DFT results

compound & space group & case & functional & remark & result \\
\hline
CdZn3S2Se2(010) & Cm, monoclinic & 4.0 Å thick layer & HSE06 hybrid DFT & - & mean nearest-neighbor separation 2.321 Å; film thickness measured between the outermost atomic centers 2.796 Å; min. internuclear distance 2.253 Å \\
ZrCu2Ga(110) & Fm-3m, cubic & 6.5 Å thick layer & r2SCAN meta-GGA & - & surface energy 1.72 J/m2 \\
In3Se2S & C2/m, monoclinic & neutral Se antisite on the S site, relative to the pure elements, supercell of 36 atoms & rev-vdW-DF2 & doubtful: it includes the strain energy of another functional's geometry & E_form 0.35 eV \\
Pd8AuIn2 & Immm & - & PET-OMat-S (machine-learned potential) & - & atomic volume 17.1 A^3/atom \\
Hf3PtCu2Zn3 & P31m, trigonal & neutral Cu antisite on the Hf site, calculated in a cell of 27 atoms & HSE06 hybrid DFT & - & N(E) within ~0.4 eV of EF 0.513 states/eV per atom \\
Mg7In & Fm-3m & Pb substituting for In, 1 in 8 & BEEF-vdW & - & N(E) within ~0.4 eV of EF 0.426 states/eV per atom \\
WTi3O8 & Immm, orthorhombic & - & HSE06 hybrid DFT & - & N(E) within ~0.4 eV of EF 0.154 states/eV per atom; spin polarization near the Fermi level 94.63 %; maximum local spin moment 0.696 μ_B \\
TaNb2MoS8 & P-6m2, hexagonal & Sb atom occupying a Ta lattice site, substituted fraction x = 1/4 & DFT-LDA & - & N(E) within ~0.4 eV of EF 0.509 states/eV per atom; maximum local spin moment 0.000 μ_B \\
Al3GaSe2S2 & Cm, monoclinic & - & rev-vdW-DF2 & - & formation energy -0.77 eV atom⁻¹ \\
La4PtZn3 & P4/mmm, tetragonal & neutral La antisite on the Zn site (14-fold site), relative to the pure elements, supercell of 32 atoms & r2SCAN+rVV10 & - & E_form 1.07 eV \\
Mn2GaGe(110) & I4mm, tetragonal & 3.8 Å thick layer & HSE06 hybrid DFT & - & work function φ 4.56 eV \\
Zr5FePt2(100) & Pbam, orthorhombic & 10.7 Å thick layer & N12 & doubtful: it includes the strain energy of another functional's geometry & surface energy 1.69 J/m2 \\